Computed values

| crystal | method | remark | formation energy [eV/atom] | experimental value |
|---|---|---|---|---|
| tiemannite (HgSe) | DFT (r2SCAN) | doubtful | -0.24 | formation enthalpy = -10.35 kcal/mol (298 K) |